Calculated properties

When the iridium silver zinc silicide IrAgZn4Si2 (P-6m2, No. 187) (at the lattice parameters of IrRhZn4Si2) is calculated with mBEEF, the average DOS within approximately ±0.2 eV of the Fermi level is 0.230 states/eV per atom.